{"compound": "wurtzite AlN with 2.08% Mg on the cation sublattice and 2.08% O on the anion sublattice", "system": "stress-free, one quasi-random Al47MgN47O cell, single domain", "method": "HSE06", "remark": "the same calculation in r2SCAN+rVV10 missed its lab check", "d33 [pm/V]": 5.5, "d31 [pm/V]": -2.2, "d15 [pm/V]": -2.7, "d33,f of a substrate-clamped film along the c axis [pm/V]": 4.18}
{"compound": "wurtzite AlN with Ca on 4.17% of the cation sites and O on 4.17% of the anion sites", "system": "stress-free, one quasi-random Al46Ca2N46O2 cell", "method": "PBEsol", "remark": "the same calculation in HSE06 missed its lab check", "calculated band gap (counting any defect levels) [eV]": 3.6}
{"compound": "the aqueous cleavage of the Ti-O bond of Ti(OH)2F-OTi(OH)3 (a cluster model of TiO2) by H3PO4", "system": "3 further explicit waters, etchant at 1 mol/L, a path on which the metal first binds the new group", "method": "ωB97M-V/C-PCM//B3LYP-D4", "remark": "this method missed its lab check; no saddle was found, so a constrained structure stands in for it; includes the metal's uptake of water; the metal may hold too few waters; forms with a further bridge, which can be much lower, were left out", "G(TS3, Ti-O breaking) − ΣG(isolated reactants) at 25 °C [kJ/mol]": 14.1}
{"compound": "amorphous TiO2 surface with an OH density of 4.1 nm⁻²", "system": "reaction C2H3O2* + H2O → AcOH + OH* at a full inhibitor layer of acetic acid (bound by AcOH + OH* → C2H3O2* + H2O; 4.1 per nm²), 1.46 nm² cell", "method": "r2SCAN+rVV10", "remark": "one patch of a glass that a learned potential made", "d_O-Ti (new bond, product state) [Å]": 2.15}
{"compound": "Al(CH3CH(CH2)CH3)2I* on Al-terminated Al3Ti(110)", "method": "optB88-vdW//rev-vdW-DF2", "remark": "the same calculation in rev-vdW-DF2 missed its lab check on binding energies; some starts fell apart, so it may be short-lived", "adsorption free energy in the harmonic approximation at 200 °C and 10 Pa [eV]": -0.01, "adsorption free energy in the harmonic approximation at 300 °C and 10 Pa [eV]": 0.29, "adsorption free energy in the harmonic approximation at 400 °C and 10 Pa [eV]": 0.59}
{"compound": "3C-gallium phosphide", "system": "vacant Ga site (Vac_Ga), charge -1, spin 1, about C3v symmetry", "method": "HSE06", "remark": "such values missed their lab check; not corrected for spin contamination", "DSS [MHz]": 840, "magnitude of the zero-field splitting parameter E (spin-spin contribution only) [MHz]": 0.00}
{"compound": "pentatitanium trisilicide (10-10)", "space_group": "P63/mcm, No. 193", "system": "outer planes as cut: Ti2/Ti2/Si2/Si2 at depths of 0.0/0.5/0.9/2.3 Å", "method": "RPBE//rev-vdW-DF2", "remark": "not checked against measurements", "specific surface energy (at mid-range chemical potentials) [J m⁻²]": 2.3}
{"compound": "Si2N2O with an amorphous structure", "system": "reaction Si-N + H2 → Si-H + H-N of one molecule with one Si-N bond, at one 1.73 Å bond picked as typical, with the attacked Si bonded to 1 O and 3 N, and the leaving N to 3 Si at angles of 86° and 119° to the bond", "method": "r2SCAN on r2SCAN+rVV10 geometries", "remark": "not checked against measurements; a learned potential made the glass", "energy of the molecular precursor state relative to the gas-phase molecule plus the empty glass [eV]": 1.02}
{"compound": "amorphous In-Zn mixed oxide with a molar In-to-Zn ratio of 1:1", "system": "O atom (bonded to 3 In and 1 Zn; 3.54 Å from the defect) at interstitial H (charge +1; as a hydroxyl; nearest metals In at 2.5 Å, In at 2.6 Å, In at 2.9 Å, In at 3.2 Å and Zn at 3.2 Å)", "method": "r2SCAN", "remark": "such values missed their lab check; a learned potential made the glass; includes a lasting rearrangement of the glass; the sign means little, as η is near 1", "oxygen-17 quadrupolar coupling C_Q [MHz]": -1.81, "electric field gradient asymmetry parameter": 0.92}
{"compound": "Si-substituted GaN (P63mc, Ga-site dopant fraction 6.25%, dopant concentration 2.7×10²¹ cm⁻³)", "system": "periodic array of neutral dopants, at the undoped r2SCAN lattice", "method": "r2SCAN", "remark": "not checked against measurements", "change in the Fermi level's height above the CBM on including SOC (rigid bands of the undoped host filled with as many electrons) [eV]": -0.001}
{"compound": "amorphous InGaZnO4 with a low mass density of 4.75 g cm⁻³", "system": "O atom (bonded to 1 In and 2 Ga; 2.97 Å from the defect) at an O vacancy holding one H (charge +1; as H on metal; the missing O was bonded to 1 In, 1 Ga and 2 Zn; nearest metals Zn at 1.7 Å, Zn at 1.9 Å, Ga at 2.2 Å, In at 2.5 Å and Zn at 3.1 Å)", "method": "r2SCAN", "remark": "not checked against measurements; a learned potential made the glass; without the cell's charged background, about 0.2 eV higher per unit of positive charge; with the core hole its sign may differ", "initial-state O 1s core-level binding energy shift relative to the O average in the defect-free film [eV]": 0.38, "O 1s binding energy shift without final-state effects, relative to the same atom in the absence of the defect [eV]": 0.00}
{"compound": "alpha-Al2O3", "space_group": "R-3c", "system": "interstitial O, net spin 1 μB at charge +1 and 0 μB at charge 0", "method": "DD-r2SCAN", "remark": "the carrier changes its orbital on the way; from an extrapolated curve; such barriers missed their lab check, and real ones can be far lower", "classical hole trapping barrier from configuration-coordinate potential energy curves, defect charge 0 before capture [eV]": 0.03}